Task: estimate the DFT-HSE06 result for the (110) face of Ba3Mg4La (space group P4/mmm, tetragonal) (14.6 Å film).
Answer: work function Φ 2.59 eV

Q: What does DFT-HSE06 give for N substituting for C (next to 3 Ta and 3 V) in TaVCrC2 (space group R3m) (1 in 14)?
A: The energy of substitution is -0.60 eV.

Task: estimate the DFT-PBEsol result for a (010) slab of V4Ni2P3 (about 10 Å thick ({10-10} on the underlying hexagonal axes), with Ta for the outermost V).
Answer: density of states N(E) averaged over approximately EF ± 0.2 eV 0.791 states/eV per atom

Q: What does vdW-DF3-opt1 give for Ru substituting for Co in VIrCo (space group P63/mmc) (1 in 12)?
A: The density of states N(E) averaged over approximately EF ± 0.4 eV is 0.779 states/eV per atom.

Task: estimate the DFT-r2SCAN result for the (001) face of ZrIr4Sn6 (space group I-42m, tetragonal) (4.8 Å film).
Answer: density of states N(E) averaged over approximately EF ± 0.2 eV 0.604 states/eV per atom

Task: estimate the rVV10 result for the (100) face of Zr2Si (space group I4/mmm, tetragonal) (9.7 Å film).
Answer: work function Φ 3.85 eV

Task: estimate the DFT (LDA) result for Hf8Sn (space group I4/mmm).
Answer: density of states N(E) averaged over approximately EF ± 0.2 eV 1.058 states/eV per atom

Task: estimate the DFT-HSE06 result for K4In4AsP3 (space group P1, triclinic).
Answer: ΔHf -0.46 eV atom⁻¹

Task: estimate the DFT-PBEsol result for the (110) face of In2GeS (space group I-42d, tetragonal) (6.3 Å film).
Answer: surface energy σ 0.51 J m-2

Q: What does MS1 give for a neutral Si self-interstitial in LaV2Si2C (space group P4/mmm, tetragonal) (24-atom cell, from the pure elements) (remark: doubtful: it includes the strain energy of another functional's geometry)?
A: The defect formation energy is 4.91 eV.

Task: estimate the vdW-DF2 result for HfTiCu (space group I4mm).
Answer: density of states N(E) averaged over approximately EF ± 0.2 eV 0.671 states/eV per atom and ⟨vF⟩ 3.292 10⁵ m/s

Task: estimate the DD-r²SCANH result for substitutional Pb on the Sn site in SrBi2SnO6 (space group R3, rhombohedral) (1 in 4).
Answer: calculated max. energy gap near EF 3.662 eV and calculated highest occupied to lowest unoccupied eigenvalue gap 3.662 eV

Q: What does HISS give for substitutional Pb on the Sn site in Pd9NiSn2 (space group P4/mmm, tetragonal) (1 in 4) (remark: doubtful)?
A: The maximum local spin moment is 1.592 Bohr magnetons.

Q: What does DFT-HSE06 give for a neutral vacant Na site in RbNa2Cu3P2 (space group R-3m, rhombohedral) (32-atom cell, from the pure elements) (remark: doubtful: it includes the strain energy of another functional's geometry)?
A: The defect formation energy is 2.01 eV.

Q: What does DFT-HSE06 give for the (100) face of SrMgPdSi2 (space group I-4m2, tetragonal) (4.2 Å film)?
A: The calculated band gap is 0.00 eV.

Task: estimate the DFT-PBEsol result for layered perovskite Sr2RuO4 (space group I4/mmm).
Answer: calculated band gap 0.00 eV

Task: estimate the DFT-PBEsol result for substitutional Se on the Si site in 2H-SiC (1 in 18).
Answer: calculated max. energy gap near EF 0.839 eV and calculated highest occupied to lowest unoccupied eigenvalue gap 0.085 eV
When undoped SiC (2H, P63mc) is measured, the band gap is 3.2 eV.

Task: estimate the optPBE-vdW result for the (100) face of TiCoGe2 (space group P4/nmm, tetragonal) (5.5 Å film) (remark: doubtful: it includes the strain energy of another functional's geometry).
Answer: surface energy σ 1.79 J m-2

Task: estimate the PET-OMat-S (machine-learned potential) result for wolframite-type MgMoO4 (space group P2/c).
Answer: incompressibility 126 GPa

Q: What does DFT-PBEsol give for substitutional Mn on the Mg site (4-fold site) in Mg2Mo3O8 (space group P6_3mc, hexagonal) (1 in 4) (remark: doubtful: the cells may differ in a second way, such as a distortion that only some of them made, so their differences needn't come from the stated change)?
A: The density of states N(E) averaged over approximately EF ± 0.4 eV is 0.067 states/eV per atom.

Q: What does DFT-r2SCAN give for a neutral vacant Ta site (site 2 of 2) in Ta3NbCo12 (space group P-6m2, hexagonal) (48-atom cell, from the pure elements) (remark: doubtful: it includes the strain energy of another functional's geometry)?
A: The defect formation energy is 2.11 eV.

Task: estimate the DFT-r2SCAN result for the (110) surface of Au3Cu (space group Pmmm) (6.1 Å film).
Answer: surface energy σ 1.16 J m-2

Q: What does RS-DDH give for CsClF6 (space group R-3, rhombohedral)?
A: The calculated max. energy gap near EF is 6.965 eV and the calculated highest occupied to lowest unoccupied eigenvalue gap is 6.965 eV.

Q: What does r²SCAN+rVV10 give for neutral interstitial H in FePt3 (space group P6_3/mmc, hexagonal) (24-atom cell, Pt-rich) (remark: doubtful: it includes the strain energy of another functional's geometry)?
A: The defect formation energy is 0.53 eV.

Task: estimate the DFT-r2SCAN result for Sc substituting for Ta in Ti2Ta2C3 (space group P-1) (1 in 8).
Answer: density of states N(E) averaged over approximately EF ± 0.4 eV 0.309 states/eV per atom

Task: estimate the DFT-PBEsol result for the (100) face of ScPtCu (space group I4mm, tetragonal) (6.7 Å film).
Answer: work function Φ 3.71 eV

Q: What does rMS-RPBEl give for a neutral vacant Cu site (site 3 of 3) in Mg2ScCu9 (space group C2/m, monoclinic) (36-atom cell, from the pure elements) (remark: doubtful: it includes the strain energy of another functional's geometry)?
A: The defect formation energy is 1.09 eV.

Q: What does DFT-r2SCAN give for a neutral Nb-on-Mo antisite (site 1 of 4) in NbMo15 (space group Pm-3m) (32-atom cell)?
A: The average outward movement of the atoms coordinating the defect site is 0.020 Å and the greatest distance moved by any host atom is 0.020 Å.

Task: estimate the DFT-HSE06 result for the (11-20) surface of LiGeBiTe3 (space group P3m1) (8.5 Å film).
Answer: calculated band gap 1.35 eV

Q: What does HISS give for the (010) face of double perovskite Sc2MnNiO6 (10.7 Å film) (remark: not the ground state)?
A: The calculated band gap is 3.30 eV.

Task: estimate the DFT-HSE06 result for MnCo4In3 (space group C2/m, monoclinic).
Answer: density of states N(E) averaged over approximately EF ± 0.4 eV 0.412 states/eV per atom, spin polarization ratio near the Fermi energy -45.81 % and maximum local spin moment 3.970 Bohr magnetons

Task: estimate the DFT-HSE06 result for substitutional Ga on the Si site in ZrFe10Si2 (space group C2/m, monoclinic) (1 in 4).
Answer: density of states N(E) averaged over approximately EF ± 0.4 eV 0.351 states/eV per atom, spin polarization ratio near the Fermi energy -23.07 %, net magnetic moment of the simulation cell (spin only) 50.81 Bohr magnetons and maximum local spin moment 3.067 Bohr magnetons